Q: What does r2SCAN molecular dynamics give for the Al PKA in Al2O3 (corundum phase, site bonded to 6 oxygen atoms, 190-atom box at 0 K, one simulation with 39.1 eV transferred to the atom, knock-on in the [0.57 0.43 -1 -0.31] direction, 3° from head-on with a bonded neighbor, initial line of flight missing the oxygen atom 1.9 Å ahead by 0.1 Å)?
A: The displacement of the primary knock-on atom from its lattice site at 3.37 fs is 0.55 angstrom, the displacement of the primary knock-on atom from its lattice site at 4.73 fs is 0.74 angstrom, the displacement of the primary knock-on atom from its lattice site at 7.75 fs is 0.99 angstrom, the displacement of the primary knock-on atom from its lattice site at 10.98 fs is 1.09 angstrom, the displacement of the primary knock-on atom from its lattice site at 15.8 fs is 1.15 angstrom and the displacement of the primary knock-on atom from its lattice site at 24.09 fs is 1.13 angstrom.

Q: What does r2SCAN molecular dynamics give for a recoiling Ge atom in SiGe [F-43m] (bonded to 4 Si, 144-atom cell at 0 K, kicked about 3° off [100], 52° from pointing at a bonded neighbour, on a line that passes 1.8 Å from the Si atom 4.2 Å ahead, one trajectory after a recoil of 17.2 eV)?
A: The displacement of the primary knock-on atom from its lattice site at 58.97 fs is 3.09 angstrom, the displacement of the primary knock-on atom from its lattice site at 91.11 fs is 3.83 angstrom, the displacement of the primary knock-on atom from its lattice site at 135.39 fs is 3.94 angstrom, the displacement of the primary knock-on atom from its lattice site at 199.98 fs is 4.46 angstrom, the displacement of the primary knock-on atom from its lattice site at 297.82 fs is 5.29 angstrom and the displacement of the primary knock-on atom from its lattice site at 446.87 fs is 5.56 angstrom.

Q: What does r2SCAN molecular dynamics give for the N PKA in N4Si3 (β-Si3N4 structure, PKA off the threefold axes with 3 Si neighbors, 182-atom supercell, 0 K, recoil direction [-0.03 -0.1 0.13 1], 60° from the direction to a bonded neighbor, impact parameter 0.3 Å with the Si atom 3.4 Å ahead, single trajectory, PKA energy 56.3 eV)?
A: The displacement of the primary knock-on atom from its lattice site at 293.67 fs is 3.21 angstrom.

Q: What does r2SCAN molecular dynamics give for the C PKA in CSi [F-43m, cubic] (PKA bonded to 4 Si, 184-atom supercell, T = 0 K, recoil about 3° off [111] and 68° from the direction to a bonded neighbor, impact parameter 1.6 Å with the Si atom 3.2 Å ahead, single trajectory at a PKA energy of 20.6 eV)?
A: The displacement of the primary knock-on atom from its lattice site at 2.47 fs is 0.44 angstrom, the displacement of the primary knock-on atom from its lattice site at 3.72 fs is 0.66 angstrom, the displacement of the primary knock-on atom from its lattice site at 5 fs is 0.87 angstrom, the displacement of the primary knock-on atom from its lattice site at 7.71 fs is 1.28 angstrom, the displacement of the primary knock-on atom from its lattice site at 10.72 fs is 1.67 angstrom and the displacement of the primary knock-on atom from its lattice site at 16.45 fs is 2.22 angstrom.